| crystal | symmetry | case | theory | remark | result |
|---|---|---|---|---|---|
| a-Ga$_2$O$_3$:O_i | - | at a site where it rests at charge 0 as a peroxide ion, with O bonded to Ga at 1.93 Å, Ga at 1.95 Å, and O bonded to Ga at 1.93 Å | HSE06 | a learned potential made the glass; not checked against measurements, and a related check on crystals missed; a single hole may be bound too weakly; one site in one model; includes a lasting rearrangement of the glass | transition level below conduction band (0/-1) 1.28 eV; transition level below conduction band (-1/-2) 1.95 eV; transition level above valence band (0/-1) 2.39 eV; transition level above valence band (-1/-2) 1.71 eV |
| interstitial hydrogen in amorphous indium tin oxide (In:Sn = 5:1) | - | 155-atom sample no. 2 | HSE06 | a learned potential made the glass; not checked against measurements; the RPA puts such levels lower in energy; corrected for the glass's own relaxation | transition level below conduction band (+1/-1, between each charge's most stable site, counting only the hydride at -1) -1.38 eV; transition level below conduction band (+1/-1, between each charge's most stable site) -1.05 eV |
| N on O's site in amorphous Ga-Zn oxide (Ga:Zn = 2:1) | - | at an O site originally bonded to Ga at 1.94 Å, Zn at 1.97 Å, Zn at 1.98 Å, Ga at 2.13 Å | DD-PBE0 | a learned potential made the glass; not checked against measurements, and a related check on crystals missed; a single hole may be bound too weakly; one site in one model; includes a lasting rearrangement of the glass | transition level below conduction band (+1/0) 1.88 eV; transition level above valence band (+1/0) 2.55 eV |
| an O vacancy in amorphous Al-Sn-Zn oxide (Al:Sn:Zn = 1:2:4) | - | mean over 3 sites with 2 Sn + 1 Zn around the O site | HSE06 | a learned potential made the glass; not checked against measurements; the RPA puts such levels lower in energy | transition level below conduction band (+2/0) 0.46 eV; transition level below conduction band (+2/0, after any downhill hop at each charge) 0.21 eV; transition level below conduction band (+2/0, with both charges kept at one site) 0.69 eV |
| interstitial O in amorphous In-Zn oxide (In:Zn = 1:5) | - | at a site where it rests at charge 0 as a peroxide ion, with O bonded to In at 2.16 Å, In at 2.21 Å, and O bonded to Zn at 1.97 Å, Zn at 2.00 Å | DD-PBE0 | a learned potential made the glass; not checked against measurements, and a related check on crystals missed; a single hole may be bound too weakly; one site in one model; includes a lasting rearrangement of the glass; a lower form of another sort isn't counted | transition level below conduction band (0/-1) 0.93 eV; transition level above valence band (0/-1) 1.76 eV |
| interstitial O$_2$ in amorphous In-Ga-O (In:Ga = 1:5) | - | at a site beside a void where it rests at charge 0 as a triplet O2 molecule, with O bonded to In at 2.55 Å, and O bonded to no metal | r2SCAN | a learned potential made the glass; not checked against measurements, and a related check on crystals missed; one site in one model; includes a lasting rearrangement of the glass | transition level below conduction band (0/-2) 0.73 eV; transition level below conduction band (0/-1) 0.97 eV |
| interstitial hydrogen in amorphous indium hafnium oxide (In:Hf = 5:1) | - | 155-atom sample no. 1 | DD-PBE0 | a learned potential made the glass; not checked against measurements | transition level below conduction band (+1/-1, between each charge's most stable site, counting only the hydride at -1) -0.78 eV; transition level below conduction band (+1/-1, between each charge's most stable site) -0.38 eV |
| oxygen vacancy in amorphous In$_2$O$_3$ | - | 180-atom sample no. 1 | HISS | a learned potential made the glass; not checked against measurements | transition level below conduction band (+2/0, between each charge's most stable site) -0.50 eV |
| B-Nb$_2$O$_5$ | C2/c | ruthenium interstitial defect (Ru$_{i}$) | DD-RSH-CAM | a lower state may be missing; less sure for a partly filled d or f shell; this method missed its lab check | transition level below conduction band (+2/+1) 0.55 eV |
| hydrogen interstitial (H_i) in a-In-Sn-Zn-O with In:Sn:Zn = 1:1:1 | - | mean over sites | r2SCAN | a learned potential made the glass; not checked against measurements; the RPA puts such levels lower in energy | transition level below conduction band (+1/-1, counting only the hydride at -1) -1.37 eV |
| m-HfO$_2$ | - | molybdenum at the hafnium position (Mo$_{Hf}$) | DD-RSH-CAM | less sure for a partly filled d or f shell; a charge may not be stable | transition level below conduction band (-1/-4) 0.26 eV |
| 3R-MoS$_2$ | - | rhenium at the molybdenum position (Re$_{Mo}$) | DD-RSH-CAM | spin-orbit coupling matters here, and is left out; less sure for a partly filled d or f shell; a less sure level | transition level below conduction band (+1/0) 0.36 eV |